amorphous InGaZnO₄, In atom (with a share of the trapped electrons; neighbours O at 2.10, 2.17, 2.31 and 2.33 Å; nearest metal Zn at 2.57 Å; 1.66 Å from the defect) at an O vacancy (charge 0; the missing O was bonded to 3 In and 1 Zn; nearest metals In at 1.7 Å, Zn at 1.7 Å, In at 2.3 Å, In at 2.6 Å and Ga at 3.6 Å) by r2SCAN (remark: such values missed their lab check, which had only other elements; a learned potential made the glass) -> indium-115 quadrupolar coupling C_Q -296 MHz, quadrupolar asymmetry 0.54
amorphous In₂O₃, In atom (with a share of the trapped electrons; neighbours O at 2.16, 2.17, 2.26 and 2.28 Å; nearest metal In at 2.93 Å; 3.53 Å from the defect) at interstitial H (charge -1; as a hydroxyl; nearest metals In at 2.6 Å, In at 2.7 Å, In at 3.0 Å, In at 3.2 Å and In at 3.2 Å) by HSE06 on r²SCAN geometries (remark: such values missed their lab check, which had only other elements; a learned potential made the glass; it may ionize in a larger cell; metals trap two of the electrons, and in HSE06 such forms are almost never as stable as charge +1; includes a lasting rearrangement of the glass) -> indium-115 quadrupolar coupling C_Q 218 MHz, quadrupolar asymmetry 0.56
amorphous In-Ga-Zn-O (In:Ga:Zn = 4:2:3), In atom (bonded to 6 O; 3.80 Å from the defect) at an O vacancy (charge 0; the missing O was bonded to 3 In and 1 Zn; nearest metals In at 1.7 Å, In at 2.1 Å, Zn at 2.4 Å, In at 2.7 Å and Zn at 3.1 Å) by r2SCAN (remark: such values missed their lab check, which had only other elements; a learned potential made the glass; it may ionize in a larger cell) -> indium-115 quadrupolar coupling C_Q -122 MHz, quadrupolar asymmetry 0.40
amorphous In-Ga oxide (In:Ga = 3:1), In atom (bonded to 5 O and 1 H; to 6 O without the defect; 1.99 Å from the defect) at an O vacancy holding one H (charge +1; as H on metal; the missing O was bonded to 2 In and 2 Ga; nearest metals Ga at 2.0 Å, In at 2.1 Å, Ga at 2.3 Å, In at 2.7 Å and Ga at 3.3 Å) by HSE06 on r²SCAN geometries (remark: such values missed their lab check, which had only other elements; a learned potential made the glass) -> indium-115 quadrupolar coupling C_Q -180 MHz
a-In-Zn-O (cation ratio In:Zn = 5:1), In atom (bonded to 6 O at 2.10 to 2.50 Å), defect-free, quenched sample 1 by HSE06 on r²SCAN geometries (remark: such values missed their lab check, which had only other elements; a learned potential made the glass) -> indium-115 quadrupolar coupling C_Q 147 MHz
amorphous In-Zn oxide (In:Zn = 1:3), In atom (bonded to 5 O at 2.07 to 2.39 Å), defect-free, quenched sample 2 by r²SCAN with semicore states (remark: such values missed their lab check, which had only other elements; a learned potential made the glass) -> indium-115 quadrupolar coupling C_Q 339 MHz
a-In-Ga-O (cation ratio In:Ga = 2:1), In atom (bonded to 5 O at 2.12 to 2.25 Å), defect-free, quenched sample 1 by HSE06 on r²SCAN geometries (remark: such values missed their lab check, which had only other elements; a learned potential made the glass; the sign means little, as η is near 1) -> indium-115 quadrupolar coupling C_Q -236 MHz
amorphous In-Ga-Zn-O (In:Ga:Zn = 3:1:2), In atom (bonded to 6 O; 3.32 Å from the defect) at interstitial H (charge -1; as H on metal; nearest metals In at 1.8 Å, In at 2.1 Å, Zn at 2.6 Å, Ga at 3.1 Å and In at 3.2 Å) by r2SCAN (remark: such values missed their lab check, which had only other elements; a learned potential made the glass; usually not the lowest form at this charge) -> indium-115 quadrupolar coupling C_Q 195 MHz, quadrupolar asymmetry 0.88
a-In-Zn-O (cation ratio In:Zn = 2:1), In atom (bonded to 6 O; 3.94 Å from the defect) at interstitial H (charge +1; as a hydroxyl; nearest metals In at 2.6 Å, Zn at 2.6 Å, In at 2.7 Å, In at 3.1 Å and In at 3.2 Å) by LAK on r²SCAN geometries (remark: such values missed their lab check, which had only other elements; a learned potential made the glass; includes a lasting rearrangement of the glass; the sign means little, as η is near 1) -> indium-115 quadrupolar coupling C_Q -179 MHz
a-In-Zn-O (cation ratio In:Zn = 1:1), In atom (bonded to 6 O at 2.06 to 2.38 Å), defect-free, quenched sample 1 by HSE06 on r²SCAN geometries (remark: such values missed their lab check, which had only other elements; a learned potential made the glass; the sign means little, as η is near 1) -> indium-115 quadrupolar coupling C_Q -74 MHz
amorphous In-Ga-Zn-O (In:Ga:Zn = 1:3:6), In atom (neighbours O at 2.05, 2.21, 2.24 and 2.30 Å; H at 1.72 Å; nearest metal Zn at 3.02 Å; 1.72 Å from the defect) at an O vacancy holding two H (charge 0; as two H on metals; the missing O was bonded to 1 In, 1 Ga and 2 Zn; nearest metals Ga at 1.8 Å, Zn at 1.8 Å, Zn at 2.5 Å, In at 2.9 Å and Zn at 3.5 Å) by LAK on r²SCAN geometries (remark: such values missed their lab check, which had only other elements; a learned potential made the glass; includes a lasting rearrangement of the glass) -> indium-115 quadrupolar coupling C_Q -560 MHz, quadrupolar asymmetry 0.69
amorphous In-Ga-Zn oxide (In:Ga:Zn = 2:1:2), In atom (bonded to 4 O; 3.49 Å from the defect) at an O vacancy (charge 0; the missing O was bonded to 1 In, 1 Ga and 1 Zn; nearest metals Ga at 1.6 Å, Zn at 1.6 Å, In at 2.0 Å, In at 3.5 Å and Ga at 3.6 Å) by LAK on r²SCAN geometries (remark: such values missed their lab check, which had only other elements; a learned potential made the glass) -> indium-115 quadrupolar coupling C_Q 316 MHz